At the r²SCAN+rVV10 level, amorphous ZnO-SnO₂-WO₃ (34 mol% SnO₂ and 13 mol% WO₃, balance ZnO) (remark: a learned potential made the glass) shows a Born effective charge averaged over O atoms of -2.05 e, a Born effective charge averaged over Sn atoms of 4.05 e, a Born effective charge averaged over W atoms of 5.64 e and a Born effective charge averaged over Zn atoms of 2.23 e.
According to r²SCAN+rVV10, amorphous Al₂O₃-La₂O₃-SiO₂ (17.1 mol% La₂O₃ and 9.5 mol% SiO₂, balance Al₂O₃) (remark: a learned potential made the glass) has a Born effective charge averaged over Al atoms of 2.72 e, a Born effective charge averaged over La atoms of 3.91 e, a Born effective charge averaged over O atoms of -1.93 e and a Born effective charge averaged over Si atoms of 3.16 e.
According to r²SCAN+rVV10, amorphous ZrO₂-La₂O₃-SiO₂-HfO₂ (29.9 mol% SiO₂, 14.9 mol% La₂O₃ and 13.8 mol% HfO₂, balance ZrO₂) (remark: a learned potential made the glass) has a Born effective charge averaged over Hf atoms of 4.94 e, a Born effective charge averaged over La atoms of 4.20 e, a Born effective charge averaged over O atoms of -2.33 e, a Born effective charge averaged over Si atoms of 3.44 e and a Born effective charge averaged over Zr atoms of 4.91 e.
According to r²SCAN+rVV10, amorphous HfO₂-TiO₂-ZrO₂ (24 mol% TiO₂ and 22 mol% ZrO₂, balance HfO₂) (remark: a learned potential made the glass) has a Born effective charge averaged over Hf atoms of 5.15 e, a Born effective charge averaged over O atoms of -2.55 e, a Born effective charge averaged over Ti atoms of 4.84 e and a Born effective charge averaged over Zr atoms of 5.21 e.
According to r²SCAN+rVV10, amorphous Ti61Si39 oxide (remark: a learned potential made the glass) has a Born effective charge averaged over O atoms of -2.17 e, a Born effective charge averaged over Si atoms of 3.82 e and a Born effective charge averaged over Ti atoms of 4.68 e.
According to r²SCAN+rVV10, amorphous Hf₀.₅Mg₀.₂₆Al₀.₂₄O₀.₆₅N₀.₆₅ (remark: a learned potential made the glass) has a Born effective charge averaged over Al atoms of 2.76 e, a Born effective charge averaged over Hf atoms of 4.54 e, a Born effective charge averaged over Mg atoms of 2.13 e, a Born effective charge averaged over N atoms of -2.95 e and a Born effective charge averaged over O atoms of -2.43 e.
According to r²SCAN+rVV10, amorphous In₂O₃-GeO₂-SnO₂-ZnO (26.1 mol% GeO₂, 18.8 mol% SnO₂ and 10.1 mol% ZnO, balance In₂O₃) (remark: a learned potential made the glass) has a Born effective charge averaged over Ge atoms of 3.46 e, a Born effective charge averaged over In atoms of 3.29 e, a Born effective charge averaged over O atoms of -2.06 e, a Born effective charge averaged over Sn atoms of 4.00 e and a Born effective charge averaged over Zn atoms of 2.18 e.
At the r²SCAN+rVV10 level, amorphous Si60B40 oxynitride with 50% N (remark: a learned potential made the glass) shows a Born effective charge averaged over B atoms of 2.06 e, a Born effective charge averaged over N atoms of -2.07 e, a Born effective charge averaged over O atoms of -1.76 e and a Born effective charge averaged over Si atoms of 3.23 e.
At the r²SCAN+rVV10 level, amorphous Al₂O₃-Ta₂O₅-HfO₂-SiO₂ (26.4 mol% SiO₂, 20.1 mol% Al₂O₃ and 18.8 mol% Ta₂O₅, balance HfO₂) (remark: a learned potential made the glass) shows a Born effective charge averaged over Al atoms of 3.01 e, a Born effective charge averaged over Hf atoms of 4.76 e, a Born effective charge averaged over O atoms of -2.12 e, a Born effective charge averaged over Si atoms of 3.54 e and a Born effective charge averaged over Ta atoms of 5.38 e.
According to r²SCAN+rVV10, amorphous Ta41Hf27Zr27Al5 oxide (remark: a learned potential made the glass) has a Born effective charge averaged over Al atoms of 3.28 e, a Born effective charge averaged over Hf atoms of 5.21 e, a Born effective charge averaged over O atoms of -2.49 e, a Born effective charge averaged over Ta atoms of 5.95 e and a Born effective charge averaged over Zr atoms of 5.28 e.
According to r²SCAN+rVV10, amorphous S₆₇Sb₃₃ (remark: a learned potential made the glass) has a Born effective charge averaged over S atoms of -1.63 e and a Born effective charge averaged over Sb atoms of 3.31 e.
According to r²SCAN+rVV10, amorphous SiO₂-Ta₂O₅-ZrO₂ (28.6 mol% ZrO₂ and 19 mol% Ta₂O₅, balance SiO₂) (remark: a learned potential made the glass) has a Born effective charge averaged over O atoms of -2.08 e, a Born effective charge averaged over Si atoms of 3.67 e, a Born effective charge averaged over Ta atoms of 5.38 e and a Born effective charge averaged over Zr atoms of 4.91 e.
According to r²SCAN+rVV10, amorphous Al86Mg14 oxide (remark: a learned potential made the glass) has a Born effective charge averaged over Al atoms of 2.72 e, a Born effective charge averaged over Mg atoms of 2.04 e and a Born effective charge averaged over O atoms of -1.84 e.
At the r²SCAN+rVV10 level, amorphous Si₀.₄₃C₀.₂₁N₀.₂₇H₀.₀₉ (mass density 2.811 g cm⁻³) (remark: a learned potential made the glass) shows a Born effective charge averaged over C atoms of -2.35 e, a Born effective charge averaged over H atoms of -0.15 e, a Born effective charge averaged over N atoms of -2.73 e and a Born effective charge averaged over Si atoms of 2.94 e.
According to r²SCAN+rVV10, amorphous HfO₂-Nb₂O₅-Sc₂O₃-ZrO₂ (13.8 mol% Nb₂O₅, 6 mol% Sc₂O₃ and 6 mol% ZrO₂, balance HfO₂) (remark: a learned potential made the glass) has a Born effective charge averaged over Hf atoms of 5.10 e, a Born effective charge averaged over Nb atoms of 5.82 e, a Born effective charge averaged over O atoms of -2.50 e, a Born effective charge averaged over Sc atoms of 3.98 e and a Born effective charge averaged over Zr atoms of 5.23 e.
At the r²SCAN+rVV10 level, amorphous Zn46In20Ga17Si17 oxide (remark: a learned potential made the glass) shows a Born effective charge averaged over Ga atoms of 2.83 e, a Born effective charge averaged over In atoms of 3.18 e, a Born effective charge averaged over O atoms of -1.94 e, a Born effective charge averaged over Si atoms of 3.16 e and a Born effective charge averaged over Zn atoms of 2.11 e.
At the r²SCAN+rVV10 level, amorphous Hf61Ta39 oxide (remark: a learned potential made the glass) shows a Born effective charge averaged over Hf atoms of 5.15 e, a Born effective charge averaged over O atoms of -2.46 e and a Born effective charge averaged over Ta atoms of 5.75 e.
According to r²SCAN+rVV10, amorphous Y₂O₃-doped Ta₂O₅ (11 mol% Y₂O₃) (remark: a learned potential made the glass) has a Born effective charge averaged over O atoms of -2.48 e, a Born effective charge averaged over Ta atoms of 6.15 e and a Born effective charge averaged over Y atoms of 4.18 e.
According to r²SCAN+rVV10, amorphous SiO₂-CaO (44 mol% CaO, balance SiO₂) (remark: a learned potential made the glass) has a Born effective charge averaged over Ca atoms of 2.34 e, a Born effective charge averaged over O atoms of -1.75 e and a Born effective charge averaged over Si atoms of 3.05 e.
At the r²SCAN+rVV10 level, amorphous Al70Si30 oxynitride with 50% N (remark: a learned potential made the glass) shows a Born effective charge averaged over Al atoms of 2.74 e, a Born effective charge averaged over N atoms of -2.31 e, a Born effective charge averaged over O atoms of -2.00 e and a Born effective charge averaged over Si atoms of 3.08 e.
At the r²SCAN+rVV10 level, amorphous In₂O₃-SnO₂-Al₂O₃ (30.5 mol% SnO₂ and 9.3 mol% Al₂O₃, balance In₂O₃) (remark: a learned potential made the glass) shows a Born effective charge averaged over Al atoms of 2.89 e, a Born effective charge averaged over In atoms of 3.27 e, a Born effective charge averaged over O atoms of -2.10 e and a Born effective charge averaged over Sn atoms of 3.94 e.
At the r²SCAN+rVV10 level, amorphous Ta₂O₅-HfO₂-Nb₂O₅ (31.9 mol% HfO₂ and 6.7 mol% Nb₂O₅, balance Ta₂O₅) (remark: a learned potential made the glass) shows a Born effective charge averaged over Hf atoms of 5.43 e, a Born effective charge averaged over Nb atoms of 5.91 e, a Born effective charge averaged over O atoms of -2.49 e and a Born effective charge averaged over Ta atoms of 6.11 e.
At the r²SCAN+rVV10 level, amorphous Si₀.₅₈Al₀.₄₂O₁.₁₃N₀.₄₄ (remark: a learned potential made the glass) shows a Born effective charge averaged over Al atoms of 2.78 e, a Born effective charge averaged over N atoms of -2.16 e, a Born effective charge averaged over O atoms of -1.84 e and a Born effective charge averaged over Si atoms of 3.21 e.
According to r²SCAN+rVV10, amorphous La₂O₃-doped Ta₂O₅ (16 mol% La₂O₃) (remark: a learned potential made the glass) has a Born effective charge averaged over La atoms of 4.52 e, a Born effective charge averaged over O atoms of -2.46 e and a Born effective charge averaged over Ta atoms of 5.99 e.
At the r²SCAN+rVV10 level, amorphous ZrO₂-Ta₂O₅-TiO₂-Al₂O₃ (20.4 mol% TiO₂, 11.4 mol% Ta₂O₅ and 8.4 mol% Al₂O₃, balance ZrO₂) (remark: a learned potential made the glass) shows a Born effective charge averaged over Al atoms of 3.20 e, a Born effective charge averaged over O atoms of -2.49 e, a Born effective charge averaged over Ta atoms of 6.19 e, a Born effective charge averaged over Ti atoms of 4.73 e and a Born effective charge averaged over Zr atoms of 5.22 e.
At the r²SCAN+rVV10 level, amorphous Si₀.₈₆Zr₀.₁₄O₀.₆₉N₀.₈₈ (remark: a learned potential made the glass) shows a Born effective charge averaged over N atoms of -2.38 e, a Born effective charge averaged over O atoms of -2.00 e, a Born effective charge averaged over Si atoms of 3.32 e and a Born effective charge averaged over Zr atoms of 4.45 e.
At the r²SCAN+rVV10 level, amorphous Ta₂O₅-doped HfO₂ (21.2 mol% Ta₂O₅) (remark: a learned potential made the glass) shows a Born effective charge averaged over Hf atoms of 5.16 e, a Born effective charge averaged over O atoms of -2.49 e and a Born effective charge averaged over Ta atoms of 5.91 e.
At the r²SCAN+rVV10 level, amorphous ZnO-SnO₂-Al₂O₃ (25.9 mol% SnO₂ and 3.6 mol% Al₂O₃, balance ZnO) (remark: a learned potential made the glass) shows a Born effective charge averaged over Al atoms of 2.82 e, a Born effective charge averaged over O atoms of -2.05 e, a Born effective charge averaged over Sn atoms of 3.92 e and a Born effective charge averaged over Zn atoms of 2.14 e.
At the r²SCAN+rVV10 level, amorphous Te₅₃As₃₅S₁₂ (remark: a learned potential made the glass) shows a Born effective charge averaged over As atoms of 1.35 e, a Born effective charge averaged over S atoms of -1.64 e and a Born effective charge averaged over Te atoms of -0.44 e.
At the r²SCAN+rVV10 level, amorphous Nb₂O₅-TiO₂-SiO₂-TeO₂ (29 mol% TiO₂, 15.9 mol% TeO₂ and 10.1 mol% SiO₂, balance Nb₂O₅) (remark: a learned potential made the glass) shows a Born effective charge averaged over Nb atoms of 6.26 e, a Born effective charge averaged over O atoms of -2.48 e, a Born effective charge averaged over Si atoms of 4.37 e, a Born effective charge averaged over Te atoms of 4.53 e and a Born effective charge averaged over Ti atoms of 5.26 e.
According to r²SCAN+rVV10, amorphous Si57B31Al12 oxynitride with 57% N (remark: a learned potential made the glass) has a Born effective charge averaged over Al atoms of 2.80 e, a Born effective charge averaged over B atoms of 2.11 e, a Born effective charge averaged over N atoms of -2.17 e, a Born effective charge averaged over O atoms of -1.84 e and a Born effective charge averaged over Si atoms of 3.23 e.
At the r²SCAN+rVV10 level, amorphous Se₅₂Ge₂₈As₁₀Si₁₀ (remark: a learned potential made the glass) shows a Born effective charge averaged over As atoms of 0.21 e, a Born effective charge averaged over Ge atoms of 1.97 e, a Born effective charge averaged over Se atoms of -1.57 e and a Born effective charge averaged over Si atoms of 2.36 e.